{"formula": "Zn2HgSe3", "sg": "Cc", "case": "sulfur replacing selenium (site 2 of 3), 1 out of 18", "xc": "r2SCAN", "lattice constant a [Å]": 7.109, "lattice constant b [Å]": 12.37, "lattice constant c [Å]": 7.091, "mean distance from the doped site to its 4 nearest neighbours [Å]": 2.423, "change in volume per atom [%]": -0.782}
{"formula": "CoMn3", "sg": "P63/mmc", "xc": "r2SCAN", "lattice constant a [Å]": 4.919, "lattice constant c [Å]": 3.905, "density [g/cm³]": 9.080, "mean distance to the nearest neighbour [Å]": 2.402, "shortest distance between two atoms [Å]": 2.390}
{"formula": "SnNi6Te2", "sg": "I4mm", "xc": "r2SCAN", "lattice constant a [Å]": 3.766, "lattice constant c [Å]": 19.18, "density [g/cm³]": 8.865, "mean distance to the nearest neighbour [Å]": 2.526, "shortest distance between two atoms [Å]": 2.471}
{"formula": "BeCsCl3", "sg": "C2/m", "xc": "HSE06", "lattice constant a [Å]": 11.63, "lattice constant b [Å]": 9.044, "lattice constant c [Å]": 5.737, "density [g/cm³]": 2.735, "mean distance to the nearest neighbour [Å]": 2.323, "β of the conventional cell [°]": 92.02}